DFT results

r2SCAN run on Ti5HfC4 (space group P3m1, No. 156), at a pressure of 12 GPa finished: cell parameter a = 3.037 angstrom, lattice parameter c = 14.89 angstrom, ρ = 6.504 g cm⁻³, mean NN distance = 2.086 angstrom, minimum first-shell distance around Ti = 2.041 angstrom, longest Ti–X distance (X = first-shell neighbor) = 2.176 angstrom
PBEsol run on Ni2VGe (space group I4/mmm, No. 139) finished: net spin moment = 0.2 μB/atom
HSE12s run on AgTa (space group P4/mmm, No. 123) finished: atomic volume = 17 Å³ per atom
MACE-MPA-0 (machine-learned potential) run on V4C3 (space group R-3m, No. 166) finished: atomic volume = 10 Å³ per atom
PBEsol run on Cu3Co3Fe2 (space group P-4m2, No. 115), ε_[110] = +1%, uniaxial finished: atomic volume = 11 Å³ per atom
r2SCAN run on PbCuHf (space group Pnma, No. 62), (100) in-plane biaxial strain of -1% finished: cell parameter a = 6.933 angstrom, cell length b = 3.960 angstrom, lattice parameter c = 8.368 angstrom, ρ = 12.99 g cm⁻³, mean NN distance = 2.674 angstrom, minimum first-shell distance around Hf = 2.807 angstrom
MACE-MPA-0 (machine-learned potential) run on Hf4PtPd (space group P4/mmm), -1.5% biaxial strain in the (001) plane finished: E_strain = 3.572 meV atom⁻¹, mean in-plane stress (negative in compression) = -1.809 GPa
SevenNet-0 (machine-learned potential) run on CsLaGe2O6 (space group P4/mmm) finished: C44 = 107.5 GPa, ν_VRH = 0.243, longitudinal wave velocity of the polycrystalline aggregate = 6.140 km s⁻¹, polycrystalline transverse sound velocity = 3.577 km s⁻¹, θ_D from elastic constants = 512.2 K